- delta-Ni3Nb: DFT (r2SCAN) computed band gap 0.0 eV
- Pd7Y3As4 [C2/m, #12]: DFT (r2SCAN) modulus of rigidity 47 GPa, E-modulus 126 GPa
- BiYCaSe4 [P2/m, #10]: hybrid DFT (HSE06) computed minimum direct band gap 2.01 eV, computed electronic band gap Eg with SOC included 1.63 eV
- Na3GeTe3 [C2/c, #15]: DFT (r2SCAN) clamped-ion permittivity ε∞ computed with the r2SCAN functional 6.32
- Sc4Mg3Zn [P4/mmm]: DFT (r2SCAN) bulk modulus B0 57 GPa
- CdCuAgSiS4(116) [I-4, #82]: r2SCAN+rVV10 surface energy γ 0.7 J m⁻²
- Ni2SmP2(103) [I4/mmm, #139], nonmagnetic calculation: DFT (r2SCAN) surface energy γ 1.1 J m⁻²
- Gd3Si2O8Br [Pnma, #62]: hybrid DFT (HSE06) computed minimum direct band gap 5.67 eV
- TcPdAl2 [P4/mmm]: DFT (r2SCAN) ΔEf -0.7 eV per atom
- Ba2LiNa6(01-11) [P-3m1, #164]: r2SCAN+rVV10 surface energy γ 0.3 J m⁻²
- SnK4Se4(010) [Pnma, #62]: r2SCAN+rVV10 surface energy γ 0.3 J m⁻²
- Ge3SiTe4 [Pmn21, #31]: the study of doping limits (r2SCAN+rVV10, against HSE06's band edges) upper limit of the Fermi level under n-type doping, measured down from the CBM 0.84 eV, EF − EV at the p-type doping limit -0.19 eV